Computed values

Formula & Space group & Case & Method & Remark & Result \\
\hline
La$_{3}$Nb$_{2}$N$_{6}$ & I4/mmm & (103) face, outermost layer La, subsurface 2 N & r²SCAN & - & γ$_{surf}$ 1.4 J/m2 \\
Mn2Sc2O7 & Fd-3m & - & r2SCAN+U & - & volume per atom 10 Å3/atom \\
BaZn(BO$_{3}$)F & P$\bar{6}$ & Li$_{Zn}$ center, under the most favorable growth conditions for the defect & r2SCAN with HSE06 band edges & further charges may be stable & formation energy at the VBM for charge state 0 1.47 eV; formation energy at the VBM for charge state -1 3.08 eV \\
tetragonal yttrium dicarbide & - & P at infinite dilution & r²SCAN & it replaces C; with a chemical potential of 0.0 eV for the replaced atom & enthalpy of solution from the pure element 0.77 eV \\